{"formula": "zinc blende GaAs", "sg": "F4̄3m", "case": "V_Ga center, charge 0, spin 3/2, about C3v symmetry, nucleus: As with 3 Ga at 2.45 to 2.46 Å, 3.85 Å from the atom with the most spin, mean of 3 alike", "xc": "DD-PBE0 on HSE06 geometries", "remark": "the isotropic part lacks core polarization", "isotropic hyperfine coupling to arsenic-75 [MHz]": 108, "⁷⁵As anisotropic hyperfine constant b (A∥ = a + 2b) [MHz]": 36.0}